Computed values

Sr2BiScO6 [P21/c, monoclinic] | DFT (r2SCAN) | temperature derivative of the energy gap near 300 K at constant lattice parameters, from r2SCAN lattice dynamics -0.760 meV/K
K2LiCoH6 [P-3m1] | DFT (r2SCAN) | temperature derivative of the energy gap near 300 K at constant lattice parameters, from r2SCAN lattice dynamics -0.916 meV/K
SrAu2O4 [I41/a] | DFT (r2SCAN) | temperature derivative of the energy gap near 300 K at constant lattice parameters, from r2SCAN lattice dynamics -0.601 meV/K
Sr2PbZrO6 [P21/c, monoclinic] | DFT (r2SCAN) | temperature derivative of the energy gap near 300 K at constant lattice parameters, from r2SCAN lattice dynamics -0.627 meV/K